Computed values

Formula	Space group	System	Method	Electron affinity [eV]	observed
monoclinic CdGeI₄	Pm	2D sheet, thickness of 2 layers	vdW-DF-C09	4.02	-
(001) rock salt tin telluride surface	Fm3̄m	12.5 Å thick	LDA+SOC	3.99	SnTe (cubic, Fm-3m): electron affinity = 4.5 eV (298 K)